First-principles data

Compound & Case & Theory & Remark & Result \\
\hline
amorphous HfO₂ with 6.7 × 10¹⁴ F atoms/cm² & reaction F* + HfCl4 → Cl* + HfFCl3 at a full inhibitor layer of aniline (bound by aniline → aniline*; 3.3 per nm²), less one molecule per cell,, 1.19 nm² supercell & optB88-vdW//r2SCAN+rVV10 & not checked against measurements; one patch of a glass that a learned potential made; the slab has a lower form & TS energy relative to separated reactants -1.23 eV; ΔE‡ (from the adsorbed state) 0.03 eV; ΔE_TS = E_TS(with inhibitor) − E_TS(without inhibitor), best site on each surface -0.20 eV; energy change of reaction from isolated reactants to adsorbed products -2.09 eV; reaction energy to the fully separated products, referenced to the separated reactants -0.12 eV \\
bare W(110) & reaction HfCl4 → HfCl3* + Cl* at a full inhibitor layer of butanethiol (bound by BuSH → C4H9S* + ½ H2; 6.1 per nm²), less one molecule per cell,, 1.48 nm² cell & optB88-vdW//r2SCAN+rVV10 & not checked against measurements; the inhibitors move aside, over an unknown barrier; the reference layer relaxed to a lower form; the top may be a constrained point on the way into the layer; the top of the way in, as none of the reaction's own was located & TS energy relative to separated reactants 0.42 eV; ΔE_TS = E_TS(with inhibitor) − E_TS(without inhibitor), best site on each surface 2.87 eV \\
bare Ru(0001) slab & reaction Ru(tmm)(CO)3 → Ru(tmm)(CO)2* + CO* (Ru(tmm)(CO)3 = tricarbonyl(trimethylenemethane)ruthenium) at a full inhibitor layer of butylsilane (bound by SiH3(nBu) → SiC4H10* + H2; 6.3 per nm²), less one molecule per cell,, 1.57 nm² supercell & optB88-vdW//r2SCAN+rVV10 & not checked against measurements; a higher saddle may lie on the way; a spectator ligand has slipped on or left its metal; from a constrained structure, not a true saddle; other bonds change too; the inhibitors move aside, over an unknown barrier; the reference layer relaxed to a lower form & TS energy relative to separated reactants 2.91 eV; ΔE‡ (from the adsorbed state) 3.49 eV; ΔE_TS = E_TS(with inhibitor) − E_TS(without inhibitor), best site on each surface 6.06 eV \\
bare Cu(100) slab & reaction Ru(tmm)(CO)3 → C7H5O3Ru* + H* (by C-H scission; Ru(tmm)(CO)3 = tricarbonyl(trimethylenemethane)ruthenium), 1.01 nm² supercell & RPBE//r2SCAN+rVV10 & r2SCAN+rVV10 missed its lab check on barriers & TS energy relative to separated reactants 2.41 eV \\